| Crystal | Symmetry | System | Method | Result |
|---|---|---|---|---|
| B-ditantalum pentoxide | #15 | +1.5% biaxial strain in the (001) plane, other dimensions held | MACE-MPA-0+D3(BJ) (machine-learned potential) | energy difference ΔE with respect to the unstrained lattice 5.671 meV/atom; avg. in-plane stress (+ = tension) 4.864 GPa |
| ZnO | F-43m | +1.12% shear strain between [110] and [001] | PBEsol+D3 | energy difference ΔE with respect to the unstrained lattice 0.225 meV/atom; shear stress σs 0.495 GPa |